Computed values

The Si self-interstitial in diamond cubic Si (Fd$\bar{3}$m) (charge -1, spin 1/2, about C2v symmetry, nucleus: Si with 4 Si at 2.35 to 2.36 Å, 5.99 Å from the atom with the most spin, mean of 4 alike) was studied in PBEsol on HSE06 geometries (remark: probably depends on the cell's size; sensitive to the k-mesh; the isotropic part lacks core polarization), where its ²⁹Si isotropic hyperfine coupling constant equals -10.1 MHz and its anisotropic HF interaction constant b for ²⁹Si (defined by A∥ = a + 2b) equals 0.07 MHz. The complex formed by Cl on the C site and a H interstitial in 4H-SiC (4H polytype, charge -1, spin 1/2, on the hexagonal site of C, about C1 symmetry, nucleus: Si with 3 C at 1.83 to 1.84 Å, 1 Cl at 2.47 Å and 2 Si at 2.64 Å, with the most spin) was studied in HSE06 (remark: the isotropic part lacks core polarization), where its ²⁹Si isotropic hyperfine coupling constant equals -103 MHz and its anisotropic HF interaction constant b for ²⁹Si (defined by A∥ = a + 2b) equals -43.6 MHz. N on O's site in HfSiO4 (I41/amd) (charge 0, spin 1/2, about Cs symmetry, nucleus: Si with 3 O at 1.62 Å and 1 N at 1.71 Å, 1.71 Å from the atom with the most spin) was studied in HSE06 (remark: the isotropic part lacks core polarization), where its ²⁹Si isotropic hyperfine coupling constant equals 34.3 MHz and its anisotropic HF interaction constant b for ²⁹Si (defined by A∥ = a + 2b) equals 1.06 MHz. The complex formed by B on the Si site and C on the N site in beta-Si$_{3}$N$_{4}$ (charge -1, spin 1/2, on the N site with 3 Si at a mean 1.73 Å, about Cs symmetry, nucleus: Si with 4 N at 1.71 to 1.75 Å, 4.1 Å from the atom with the most spin, mean of 2 alike) was studied in HSE06 (remark: the isotropic part lacks core polarization), where its ²⁹Si isotropic hyperfine coupling constant equals -2.55 MHz and its anisotropic HF interaction constant b for ²⁹Si (defined by A∥ = a + 2b) equals -0.45 MHz. Cu on the Si site in α-quartz SiO$_{2}$ (charge 0, spin 3/2, about C2 symmetry, nucleus: Si with 4 O at 1.61 to 1.63 Å, 3.11 Å from the atom with the most spin, mean of 2 alike, the higher in isotropic coupling's size of 2 such) was studied in PBEsol on HSE06 geometries (remark: the isotropic part lacks core polarization), where its ²⁹Si isotropic hyperfine coupling constant equals 1.70 MHz and its anisotropic HF interaction constant b for ²⁹Si (defined by A∥ = a + 2b) equals -0.92 MHz. The complex formed by an O vacancy and an O vacancy in Si$_{2}$N$_{2}$O (Cmc2$_{1}$) (charge -1, spin 1/2, about Cs symmetry, nucleus: Si with 1 O at 1.64 Å and 3 N at 1.72 to 1.74 Å, 3.07 Å from the atom with the most spin, mean of 2 alike) was studied in PBEsol on HSE06 geometries (remark: the isotropic part lacks core polarization), where its ²⁹Si isotropic hyperfine coupling constant equals -18.7 MHz and its anisotropic HF interaction constant b for ²⁹Si (defined by A∥ = a + 2b) equals -0.67 MHz.